B2NP (space group P-6m2) / DFT-LDA / E_form: 0.09 eV/atom
Ruddlesden-Popper dibarium stannate (space group I4/mmm, no. 139), +3% isotropic strain within the (001) plane / GGA-PBE / calculated smallest valence-to-conduction band gap at the same k-point: 2.951 eV
CoNiCu2 (space group P3m1, no. 156) / EAM (force field) / elastic tensor component C44: 44.47 GPa / Poisson's ratio (Hill): 0.314 / longitudinal sound speed in the polycrystalline material: 5.009 km s⁻¹ / speed of sound (shear waves, polycrystal): 2.609 km s⁻¹ / Debye temperature ΘD from the average sound velocity: 384.9 K
Zn3SiO5 (space group R3m, no. 160) / GGA-PBE / direction-averaged hole mass mh (harmonic mean): 2.185 mₑ
Ti3Se5S, 2D form, under an in-plane biaxial strain of +1.5% / PET-MAD-S 1.6 (machine-learned potential) / total energy per atom referenced to zero strain: 4.234 meV per atom / mean in-plane stress (σxx + σyy)/2 (negative in compression): 1.233 N/m
zinc-blende HfC (space group F-43m) / SCAN / V/N: 15.7 Å^3/atom
TiWNbCo9 (space group P4mm, no. 99) / r²SCAN / DOS near EF (about ±0.4 eV): 0.972 states/eV per atom
CuIn (space group P4/mmm, no. 123), initial space group P4/mmm / PBE+D2 / DOS near EF (about ±0.2 eV): 0.342 states/eV per atom / mean carrier speed at the Fermi energy: 11.04 10⁵ m/s
LiInOTe (space group Pmm2) / r²SCAN (remark: doubtful: it relaxed to a cell whose proportions differ from the given one's by over 8%; without LO-TO splitting) / highest Γ-point phonon frequency: 439 cm⁻¹
Ta5Al2C3 (space group R-3m) / r²SCAN / DOS near EF (about ±0.2 eV): 0.176 states/eV per atom
FeCoNi (space group P3m1, no. 156), +0.5% isotropic strain within the (0001) plane / PET-OMat-S (machine-learned potential) / V/N: 11.2 Å^3/atom
ordered Sc0.75In0.25N (space group Pm-3m, no. 221) / DFT-LDA / compression modulus: 218 GPa
titanium disulphide (TiS2), 2D form / DFT-LDA (remark: doubtful) / electron work function: 5.94 eV
ordered Si0.5Ge0.375Sn0.125 (space group Cm, no. 8) / GGA-PBE / lattice parameter a: 13.42 Å / b-axis lattice constant: 4.036 Å / lattice constant c: 7.015 Å / mass density: 3.986 g/cm³ / mean NN distance: 2.433 Å / conventional unit-cell parameter β: 100.0 deg
HfZr3Au6In6 (space group I-42m, no. 121), -1.6% isotropic strain within the (001) plane / PET-OMat-S (machine-learned potential) / total energy per atom referenced to zero strain: 3.335 meV per atom / mean in-plane stress σ∥ (positive = tensile): -1.682 GPa
MnAu2 (space group I4/mmm, no. 139), +2.4% isotropic strain within the (001) plane / vdW-DF-cx / DOS near EF (about ±0.2 eV): 0.329 states/eV per atom / mean carrier speed at the Fermi energy: 7.870 10⁵ m/s / spin polarization around the Fermi energy: -6.65 % / largest atomic spin magnetic moment: 3.869 μ_B / total energy per atom referenced to zero strain: 10.49 meV per atom / mean in-plane stress σ∥ (positive = tensile): 4.096 GPa [experiment: unstrained MnAu2 (CaC2 type, I4/mmm): ordered moment = 3 μB (for Mn)]
RuCo3PtSi10 (space group Imm2, no. 44) / r²SCAN / calculated band-gap energy: 0.00 eV
GaAlSb2 (space group R3m) / GGA-PBEsol / V/N: 28.8 Å^3/atom
TiPdGe2 (space group Pmn2_1, no. 31) / GGA-PBE / DOS near EF (about ±0.2 eV): 0.392 states/eV per atom
shandite Co3InSnS2, +3% isotropic strain within the (11-20) plane / GGA-PBE / total energy per atom referenced to zero strain: 15.80 meV per atom / mean in-plane stress σ∥ (positive = tensile): 5.190 GPa
TmHg (space group Pm-3m, no. 221) / r²SCAN (remark: without LO-TO splitting) / highest Γ-point phonon frequency: 86 cm⁻¹
Sr2HfSnO6 (space group C2/m, no. 12), at 3 GPa / optB88-vdW (remark: doubtful) / conduction-band effective mass: 0.41 mₑ
gupeiite (triiron silicide) / revPBE / calculated band-gap energy: 0.00 eV [experiment: band gap = 0 eV (metallic, no gap)]
CoPt2Cu (space group R3m, no. 160) / AM05 / DOS near EF (about ±0.2 eV): 0.839 states/eV per atom / mean carrier speed at the Fermi energy: 4.154 10⁵ m/s / spin polarization around the Fermi energy: -50.51 % / largest atomic spin magnetic moment: 1.917 μ_B